Relaxed structures from a DFT study of these cases:
- tricarbonyl(trimethylenemethane)ruthenium adsorbed on a full inhibitor layer of (dimethylamino)trimethylsilane (bound by SiMe3(NMe2) → SiC5H14N* + ½ H2; 1.9 per nm²), less one molecule per cell, on bare Ru(0001)
- the reaction Ru(tmm)(CO)3 → Ru(tmm)(CO)3* (between the inhibitors; Ru(tmm)(CO)3 = tricarbonyl(trimethylenemethane)ruthenium) at a full inhibitor layer of (dimethylamino)trimethylsilane (bound by SiMe3(NMe2) → SiC5H14N* + ½ H2; 1.9 per nm²) on bare Ru(0001)
- the reaction Ru(tmm)(CO)3 → Ru(tmm)(CO)2* + CO* (Ru(tmm)(CO)3 = tricarbonyl(trimethylenemethane)ruthenium) at a full inhibitor layer of (dimethylamino)trimethylsilane (bound by SiMe3(NMe2) → SiC5H14N* + ½ H2; 1.9 per nm²), less one molecule per cell, on bare Ru(0001)
- the reaction Ru(tmm)(CO)3 → C7H5O3Ru* + H* (by C-H scission; Ru(tmm)(CO)3 = tricarbonyl(trimethylenemethane)ruthenium) at a full inhibitor layer of (dimethylamino)trimethylsilane (bound by SiMe3(NMe2) → SiC5H14N* + ½ H2; 1.9 per nm²) on bare Ru(0001)
- the reaction Ru(tmm)(CO)3 → Ru(tmm)(CO)2* + CO* (Ru(tmm)(CO)3 = tricarbonyl(trimethylenemethane)ruthenium) at a full inhibitor layer of (dimethylamino)trimethylsilane (bound by SiMe3(NMe2) → SiC5H14N* + ½ H2; 1.9 per nm²) on bare Ru(0001)
- tricarbonyl(trimethylenemethane)ruthenium adsorbed on a full inhibitor layer of (dimethylamino)trimethylsilane (bound by SiMe3(NMe2) → SiC5H14N* + ½ H2; 1.9 per nm²) on bare Ru(0001)

They can include metastable forms and reference structures, such as a clean host or a free molecule. Learned potentials proposed many of the starting structures, and made any amorphous part.

A slab (C22H48N3O3Ru101Si3), relaxed in r2SCAN+rVV10 with the first 50 atoms held:
180
Lattice="13.485 0 0 -6.7425 11.6784 0 0 0 27.5" pbc="T T F"
Ru 0 1.557 6
Ru 2.697 1.557 6
Ru 5.394 1.557 6
Ru 8.091 1.557 6
Ru 10.788 1.557 6
Ru -1.349 3.893 6
Ru 1.348 3.893 6
Ru 4.045 3.893 6
Ru 6.742 3.893 6
Ru 9.439 3.893 6
Ru -2.697 6.229 6
Ru 0 6.229 6
Ru 2.697 6.229 6
Ru 5.394 6.229 6
Ru 8.091 6.229 6
Ru -4.046 8.564 6
Ru -1.349 8.564 6
Ru 1.348 8.564 6
Ru 4.045 8.564 6
Ru 6.742 8.564 6
Ru -5.394 10.9 6
Ru -2.697 10.9 6
Ru 0 10.9 6
Ru 2.697 10.9 6
Ru 5.394 10.9 6
Ru 1.348 0.779 8.126
Ru 4.045 0.779 8.126
Ru 6.742 0.779 8.126
Ru 9.439 0.779 8.126
Ru 12.136 0.779 8.126
Ru 0 3.114 8.126
Ru 2.697 3.114 8.126
Ru 5.394 3.114 8.126
Ru 8.091 3.114 8.126
Ru 10.788 3.114 8.126
Ru -1.349 5.45 8.126
Ru 1.348 5.45 8.126
Ru 4.045 5.45 8.126
Ru 6.742 5.45 8.126
Ru 9.439 5.45 8.126
Ru -2.697 7.786 8.126
Ru 0 7.786 8.126
Ru 2.697 7.786 8.126
Ru 5.394 7.786 8.126
Ru 8.091 7.786 8.126
Ru -4.046 10.121 8.126
Ru -1.349 10.121 8.126
Ru 1.348 10.121 8.126
Ru 4.045 10.121 8.126
Ru 6.742 10.121 8.126
Ru 2.695 1.564 10.237
Ru 5.398 1.567 10.245
Ru 4.045 3.892 10.248
Ru -2.69 6.221 10.245
Ru 0 6.228 10.249
Ru -1.34 8.56 10.238
Ru 4.045 8.566 10.25
Ru 6.734 8.561 10.239
Ru 5.385 10.898 10.247
Ru 0.009 1.569 10.254
Ru 8.095 1.557 10.253
Ru 10.786 1.557 10.258
Ru -1.34 3.89 10.251
Ru 1.348 3.885 10.261
Ru 6.74 3.9 10.252
Ru 9.44 3.89 10.254
Ru 2.698 6.227 10.258
Ru 5.403 6.232 10.261
Ru 8.076 6.23 10.253
Ru -4.061 8.569 10.254
Ru 1.342 8.569 10.261
Ru -5.382 10.911 10.254
Ru -2.695 10.883 10.253
Ru 0.007 10.886 10.253
Ru 2.69 10.894 10.254
Ru 1.309 0.76 12.341
Ru 4.034 0.767 12.293
Ru 6.721 0.793 12.301
Ru 9.45 0.801 12.294
Ru 12.14 0.751 12.305
Ru 2.721 3.12 12.295
Ru 5.357 3.122 12.282
Ru 8.11 3.09 12.293
Ru 10.762 3.11 12.292
Ru 4.025 5.446 12.294
Ru -1.323 5.475 12.283
Ru 1.361 5.473 12.293
Ru 9.466 5.462 12.3
Ru -2.693 7.804 12.294
Ru -0.005 7.761 12.294
Ru 2.715 7.766 12.293
Ru 5.374 7.803 12.296
Ru 8.13 7.76 12.341
Ru -4.047 10.12 12.299
Ru 4.058 10.09 12.286
Ru 6.76 10.104 12.295
Ru -1.346 10.164 12.34
Ru -0.006 3.161 12.407
Ru 6.709 5.42 12.408
Ru 1.39 10.098 12.412
C 0.108 0.319 14.088
C 9.13 6.939 14.071
C -1.145 11.463 14.061
H 12.456 0.512 14.193
H 6.35 0.663 14.175
H 9.539 5.857 14.174
H 4.676 0.216 14.503
H -3.533 7.532 14.52
H 6.956 10.991 14.538
N -0.069 3.194 14.729
N 6.747 5.325 14.738
N 1.408 10.139 14.746
H 3.039 2.414 14.829
H 11.414 2.474 14.842
H 6.761 3.216 14.765
H 8.373 3.95 14.821
H -1.902 4.236 14.782
H 3.261 11.142 14.819
H 8.599 0.54 14.853
H 1.692 4.366 14.93
H 0.176 5.277 14.941
H -0.899 7.908 14.867
H 5.831 8.348 14.885
H 4.828 4.483 14.961
H 4.846 6.25 14.958
H 1.467 8.025 14.955
H 3.043 8.825 14.955
C -1.468 3.317 15.195
C 7.344 4.046 15.183
C 2.248 11.263 15.218
Si 0.68 1.636 15.28
C 0.66 4.356 15.284
C 5.38 5.365 15.305
Si 7.729 6.748 15.288
C 2.007 8.906 15.304
Si -0.318 10.322 15.285
C 2.496 1.896 15.627
H 2.968 0.917 15.743
C 6.577 8.168 15.666
C -1.048 8.646 15.662
H -2.128 8.763 15.784
H 7.159 9.086 15.756
O -4.214 10.136 16.19
H -1.518 3.366 16.291
H 7.336 3.964 16.278
H 2.298 11.286 16.315
H 0.646 4.34 16.385
H 5.409 5.355 16.405
H 2.007 8.93 16.405
H 2.623 2.448 16.565
H 6.06 7.991 16.616
H -0.638 8.257 16.599
H 9.264 5.486 16.815
H 6.784 0.573 16.864
H 12.38 0.939 16.919
C 8.532 6.289 16.932
C -0.318 11.223 16.941
C -0.052 1.226 16.967
H 9.069 7.162 17.316
C -4.139 10.157 17.334
H -1.353 11.269 17.296
H 0.505 0.379 17.377
H 0.049 2.048 17.683
H 7.812 5.985 17.698
H 0.264 10.708 17.711
H 7.505 8.181 18.943
H 6.658 10.465 18.974
Ru -3.993 10.203 19.235
C 3.423 0.315 19.324
C -2.311 9.295 19.315
O 3.792 1.395 19.396
O -1.322 8.727 19.396
C 8.195 8.441 19.735
C -6.12 10.697 19.761
H 8.729 7.616 20.192
H -6.238 11.662 20.237
C -5.542 9.62 20.501
C -4.505 9.991 21.411
H -3.949 9.21 21.915
H -4.583 10.935 21.936
